Simulation summary

1. gaseous BiF2, name: bismuth difluoride: ωB97X-D3(BJ) Hirshfeld charge on Bi 0.60 e, Hirshfeld atomic charge of each F -0.30 e, spin population (Hirshfeld) of the bismuth atom 0.90, Hirshfeld spin on each F 0.05
2. gaseous BiF4⁺, singlet, cation of: bismuth tetrafluoride: ωB97X-D3(BJ) Hirshfeld charge on Bi 1.32 e, Hirshfeld atomic charge of each F -0.08 e
3. gaseous BiOF, name: fluorooxobismuth: ωB97X-D3(BJ) Hirshfeld charge on Bi 0.76 e, Hirshfeld charge on O -0.44 e, Hirshfeld charge on F -0.32 e
4. gaseous BiCl2, name: bismuth dichloride: ωB97X-D3(BJ) Hirshfeld charge on Bi 0.45 e, Hirshfeld atomic charge of each Cl -0.22 e, spin population (Hirshfeld) of the bismuth atom 0.86, Hirshfeld spin on each Cl 0.07
5. gaseous BiS, name: bismuth monosulfide: ωB97X-D3(BJ) Hirshfeld charge on Bi 0.29 e, Hirshfeld charge on S -0.29 e, spin population (Hirshfeld) of the bismuth atom 0.77, spin population (Hirshfeld) of the sulfur atom 0.23
6. gaseous BiO⁻, triplet, anion of: bismuth monoxide: ωB97X-D3(BJ) Hirshfeld charge on Bi -0.41 e, Hirshfeld charge on O -0.59 e, spin population (Hirshfeld) of the bismuth atom 1.54, spin population (Hirshfeld) of the oxygen atom 0.46
7. gaseous Bi(NH2)⁻, doublet, anion of: amidobismuth: ωB97X-D3(BJ) Hirshfeld charge on Bi -0.67 e, net Hirshfeld charge on the amido (NH2) group -0.33 e, spin population (Hirshfeld) of the bismuth atom 0.92, Hirshfeld spin population of the amido group 0.08
8. gaseous BiI2, name: bismuth diiodide: ωB97X-D3(BJ) Hirshfeld charge on Bi 0.29 e, Hirshfeld atomic charge of each I -0.15 e, spin population (Hirshfeld) of the bismuth atom 0.82, Hirshfeld spin on each I 0.09
9. gaseous Bi(OH)3⁻, doublet, anion of: trihydroxobismuth: ωB97X-D3(BJ) Hirshfeld charge on Bi 0.23 e, minimum Hirshfeld fragment charge q(OH) of one hydroxo ligand -0.47 e, maximum Hirshfeld group charge q(OH) of an individual hydroxo ligand -0.34 e, spin population (Hirshfeld) of the bismuth atom 0.83, lowest Hirshfeld spin on a single OH ligand 0.04, highest net Hirshfeld spin carried by any one hydroxo (OH) group 0.07
10. gaseous BiF4⁻, singlet, anion of: bismuth tetrafluoride: ωB97X-D3(BJ) Hirshfeld charge on Bi 0.59 e, least positive Hirshfeld partial charge among the fluorine atoms -0.46 e, most positive fluorine Hirshfeld atomic charge -0.34 e
11. gaseous BiF3, name: bismuth trifluoride: ωB97X-D3(BJ) Hirshfeld charge on Bi 0.86 e, Hirshfeld atomic charge of each F -0.29 e